Simulation summary

With SevenNet-0 (machine-learned potential), we obtain for Ti<sub>2</sub>GeSiO<sub>8</sub> (#12) a compression modulus of 211 GPa.
Calculations on CaMg<sub>4</sub>Sc (#187) with PET-OMat-S (machine-learned potential) yield a compression modulus of 35 GPa.
Calculations on Li<sub>3</sub>Hg (#221) with MACE-MPA-0 (machine-learned potential) yield a compression modulus of 27 GPa.
Calculations on K<sub>4</sub>PCl (#166) with LDA (remark: doubtful: it relaxed to a cell whose proportions differ from the given one's by over 8%) yield a compression modulus of 16 GPa.